Crystal & Symmetry & Theory & Result \\
\hline
AuCaSe$_3$Y & P2$_1$/m, No. 11 & r²SCAN & field gradient Vzz (Ca) 1.39 ×10²¹ V/m²; field gradient's asymmetry (Ca) 0.66; quadrupole coupling size (Ca) 1.37 MHz; highest NQR line (Ca) 0.280 MHz; field gradient Vzz (Y) 1.18 ×10²¹ V/m²; field gradient's asymmetry (Y) 0.11 \\
YSnSe & I4/mmm & r2SCAN+rVV10 & field gradient Vzz (Y) -0.47 ×10²¹ V/m²; field gradient's asymmetry (Y) 0.00; field gradient Vzz (Sn) -17.2 ×10²¹ V/m²; field gradient's asymmetry (Sn) 0.39; field gradient Vzz (Se) -6.35 ×10²¹ V/m²; field gradient's asymmetry (Se) 0.00 \\
GaP$_2$Zr$_6$ & P$\bar{6}$2m, No. 189 & r²SCAN & field gradient Vzz (Ga) -5.01 ×10²¹ V/m²; field gradient's asymmetry (Ga) 0.00; quadrupole coupling size (Ga) 20.7 MHz; highest NQR line (Ga) 10.4 MHz; field gradient Vzz (P) 1.22 ×10²¹ V/m²; field gradient's asymmetry (P) 0.00 \\
As$_3$CaF$_{15}$ & P2$_1$2$_1$2$_1$, No. 19 & r²SCAN & field gradient Vzz (Ca) 0.72 ×10²¹ V/m²; field gradient's asymmetry (Ca) 0.43; quadrupole coupling size (Ca) 0.710 MHz; highest NQR line (Ca) 0.149 MHz \\
Y4AgTe2Se & P2/m & r2SCAN+rVV10 & field gradient Vzz (Ag) -9.47 ×10²¹ V/m²; field gradient's asymmetry (Ag) 0.58; field gradient Vzz (Se) -1.88 ×10²¹ V/m²; field gradient's asymmetry (Se) 0.57 \\
AuKSeTe$_2$Zr & P2$_1$/m, No. 11 & r2SCAN+rVV10 & field gradient Vzz (K) 0.73 ×10²¹ V/m²; field gradient's asymmetry (K) 0.55; quadrupole coupling size (K) 1.07 MHz; highest NQR line (K) 0.561 MHz; field gradient Vzz (Zr) -4.04 ×10²¹ V/m²; field gradient's asymmetry (Zr) 0.73 \\
B$_2$CoW$_2$ & Immm, No. 71 & r²SCAN & field gradient Vzz (W) 4.01 ×10²¹ V/m²; field gradient's asymmetry (W) 0.66; field gradient Vzz (Co) 4.12 ×10²¹ V/m²; field gradient's asymmetry (Co) 0.48; quadrupole coupling size (Co) 41.8 MHz; highest NQR line (Co) 8.75 MHz \\
C$_{17}$H$_{10}$BrNO$_4$ & P2$_1$, No. 4 & r2SCAN+rVV10 & field gradient Vzz (N) -2.22 ×10²¹ V/m²; field gradient's asymmetry (N) 0.10; quadrupole coupling size (N) 1.10 MHz; highest NQR line (N) 0.849 MHz; field gradient Vzz (Br) 72.7 ×10²¹ V/m²; field gradient's asymmetry (Br) 0.10 \\